Q: What does RPBE give for the (10-12) facet of GdPt2In intermetallic (space group P63/mmc)?
A: The Ead of H using RPBE is -0.24 eV, the CH3 adsorption energy using the revised PBE functional of Hammer, Hansen and Nørskov is 0.67 eV and the RPBE adsorption energy of H relative to that of CH3 is -0.90 eV.

Q: What does RPBE give for the (110) facet of tetragonal silver indium sulfide (remark: relaxed again to a volume 9% larger than its try's)?
A: The Ead of H using RPBE is 0.39 eV.

Task: estimate the RPBE result for the (11-21) facet of GdIrIn intermetallic (space group P-62m).
Answer: Ead of H using RPBE -0.44 eV, CH3 adsorption energy using the revised PBE functional of Hammer, Hansen and Nørskov 0.53 eV and RPBE adsorption energy of H relative to that of CH3 -0.97 eV

Task: estimate the RPBE result for the (10-2) surface of Pd5Se4 (space group P21/c).
Answer: Ead of H using RPBE 0.10 eV